DFT results

a-SiO₂ model E O migration step at site 39 (path O-Si(IV)-O, Si-O-Si 123°/118°, total charge -1) | PET-MAD (a learned potential) | formation energy relative to the atom in crystalline Si and a host with the same charge: 3.97 eV | energy change in the hop: 0.911 eV
B jump along Si(0)-Si(2+)-O in model A of the SiO₂/Si(001) interface (entry 47, Si-Si distance 2.36 Å, Si-O-Si angle 147°) with a net charge of +1 | PET-MAD (a learned potential) | formation energy relative to the atom in crystalline Si and a host with the same charge: 2.68 eV | migration barrier: 1.71 eV